Calculated properties

formula; symmetry; system; theory; orientationally averaged effective hole mass (harmonic average) [m_e]
brucite MgH₂O₂; P-3m1, #164; ultrathin sheet, 2 layers thick; PBE+D3(BJ); 1.048